Computed values

At the r²SCAN level, Ga2AsSb (space group Cm) shows a shortest Sb–X distance (X in the first shell) of 2.618 Å and a maximum first-shell Sb–neighbour separation r_max of 2.653 Å.